DFT results

gallium phosphide, S dopant on a P site neighboring a S dopant on a P site, charge +1, spin 1/2, about C2v symmetry, nucleus: P with 4 Ga at 2.35 to 2.36 Å, 9.75 Å from the atom with the most spin, mean of 2 alike; PBEsol on HSE06 geometries (remark: this charge is never the stable one; rough, as it's sensitive to the k-mesh; the isotropic part lacks core polarization; in a test radical the isotropic part was over 25% off the all-electron value); ³¹P isotropic hyperfine interaction a_iso 49.1 MHz; dipolar ³¹P hyperfine coupling T (A∥ = A_iso + 2T) 1.07 MHz
indium phosphide, H interstitial neighboring a B dopant on an In site, charge 0, spin 1/2, about C3v symmetry, nucleus: P with 4 In at 2.55 to 2.56 Å, 4.02 Å from the atom with the most spin, mean of 3 alike; DD-PBE0 on HSE06 geometries (remark: this charge is never the stable one; the isotropic part lacks core polarization); ³¹P isotropic hyperfine interaction a_iso 35.0 MHz; dipolar ³¹P hyperfine coupling T (A∥ = A_iso + 2T) 8.29 MHz